Simulation summary

compound; space group; functional; g(E_F) [per eV per atom]
yttrium monotelluride; P63/mmc; r2SCAN+rVV10; 0.40
VFeNiAl; F-43m; DFT (r2SCAN); 0.19
Ba5YSe6; C2/m; r2SCAN+rVV10; 0.23
Y3Ge3Si2; P-62m; DFT (r2SCAN); 0.48